Simulation summary

Task: estimate the HSE06 result for the LaAs₂ (001) surface (P2₁/c) (15.2 Å film).
Answer: theoretical smallest direct gap 0.818 eV

Task: estimate the PBEsol result for arsenic incorporated on the silver sublattice in L12 Pt₃Ag (Pm3̄m) (1 in 8).
Answer: density of states within about 0.4 eV of the Fermi level 0.836 states/eV per atom

Q: What does PBEsol give for silicon incorporated on the gallium sublattice (site 1 of 3) in Sc₂In₃Ga₃N₈ (P3m1) (1 in 12) (remark: doubtful)?
A: The substitution energy is -0.64 eV.

Q: What does HSE06 give for the (110) surface of TaW2Mo (P4mm) (9.0 Å film)?
A: The theoretical band gap is 0.00 eV.

Q: What does r²SCAN give for MoRu₃ (Cmcm)?
A: The density of states within about 0.4 eV of the Fermi level is 0.947 states/eV per atom.

Task: estimate the PBEsol result for AgInS₂O₈ (C2/m).
Answer: bulk modulus 37 GPa

Task: estimate the r²SCAN result for palladium incorporated on the gold sublattice (next to 3 Au) in Ba₂Au₃Ge (Pmm2) (8.33% Pd).
Answer: density of states within about 0.4 eV of the Fermi level 0.507 states/eV per atom

Q: What does PBEsol give for gallium incorporated on the silicon sublattice in RuNi₃Si₈ (Fmmm) (1 in 16)?
A: The substitution energy is 0.36 eV.